Formula, Symmetry, Case, Functional, Remark, Surface energy [J m⁻²]
Bi1 Cu1 O3, Pnma, "(100)-oriented surface, film thickness 9.9 Å", HISS, doubtful: it includes the strain energy of another functional's geometry, 0.49
monoclinic zinc diarsenide, -, "(001)-oriented surface, film thickness 11.7 Å", r²SCAN, -, 0.65
Co2 Cu1 Zr3, P4/mmm, "(110)-oriented surface, film thickness 6.7 Å", PBEsol, -, 1.75
Mo3 Rb1 Se3, P6₃/m, "(0001)-oriented surface, film thickness 11.2 Å", SevenNet-l3i5 (machine-learned potential), -, 0.66
Ge2 Ni1 Pt1, P2₁/m, "(010)-oriented surface, film thickness 9.0 Å", PBEsol, -, 1.57
Ca2 Ga6 Zn1, C2/m, "(110)-oriented surface, film thickness 15.1 Å", WC, doubtful: it includes the strain energy of another functional's geometry, 0.96
MgYAl, P63/mmc, "(10-10) surface, 13.1 Å film", HSEsol, doubtful: it includes the strain energy of another functional's geometry, 1.62
AuCu2Zn, I4/mmm, "(100) surface, 7.5 Å film", LDA, doubtful: it includes the strain energy of another functional's geometry, 1.78
Ag1 O2 Rb1, C2/c, "(100)-oriented surface, film thickness 16.3 Å", MACE-MPA-0+D3(BJ) (machine-learned potential), -, 0.64
Ag1 Ni1 Ti1, I4mm, "(110)-oriented surface, film thickness 8.9 Å", PBEsol, -, 1.77
Ba2 Ir1 Ni1 Zn6, R-3m, "(11-20)-oriented surface, film thickness 6.6 Å", HSE06, doubtful: it includes the strain energy of another functional's geometry, 0.96
Heusler Zr₂TiAl, -, "(110)-oriented surface, film thickness 9.5 Å", r²SCAN, -, 1.73
As2 La1 Pd7, I4/mmm, "(100)-oriented surface, film thickness 6.2 Å", r²SCAN, -, 1.12
Ca2 Sr1 Te3, P-3m1, "(10-10)-oriented surface, film thickness 11.8 Å", PBEsol, -, 0.93
BaZnSe2, P42/m, "(101) surface, 8.5 Å film", r²SCAN+SOC, doubtful: it includes the strain energy of another functional's geometry, 0.32
Ca6 Se1 Te5, C2/m, "(010)-oriented surface, film thickness 13.2 Å", r²SCAN, -, 0.66